H loss from cyclo[C(CH₂CH₃)CHCH(O)CHCH]* to the surface, giving cyclo[C(CHCH₃)CHCH(O)CHCH]* + H*, on Ru(10-11); harmonic transition-state theory on rev-vdW-DF2 (remark: this method missed its lab check on barriers); log10 k_fwd (s⁻¹) at 200 °C 12.8; log10 k_fwd (s⁻¹) at 300 °C 12.8; log10 k_fwd (s⁻¹) at 400 °C 12.8; base-10 logarithm of the per-site reverse rate constant in s⁻¹ at 300 °C and unit coverages 6.8